Crystal & Symmetry & System & Functional & Remark & Atomic volume [A^3/atom] \\
\hline
monoclinic ordered In$_{2.5}$Ga$_{0.5}$NAs$_2$ & Cm, No. 8 & - & GAM & - & 24.9 \\
trigonal AlGa$_2$In$_3$P$_3$Sb$_3$ & P31m, No. 157 & P31m ordered phase, 33% dissimilar pairs & PBEsol & - & 27.0 \\
monoclinic Au$_2$Cr$_2$O$_7$ & C2/m, No. 12 & - & SevenNet-0 (machine-learned potential) & doubtful: it relaxed to a cell whose proportions differ from the given one's by over 8% & 16.0 \\
CoSn8 & P-62m & - & PET-OMat-S (machine-learned potential) & - & 25.9 \\
In2GaAlP4 & R3m & - & PBEsol & - & 22.8 \\
tetragonal O$_6$RuTaTi & P4$_2$nm, No. 102 & -1.5% (001) biaxial strain & r2SCAN & - & 10.9 \\
HfZn3Ga3 & R-3m & -0.5% biaxial strain in the (0001) plane & PET-MAD-S 1.6 (machine-learned potential) & - & 17.7 \\
tetragonal Al$_2$Fe$_3$Ti & P4/mmm, No. 123 & -1.2% (001) biaxial strain & PBEsol & - & 11.7 \\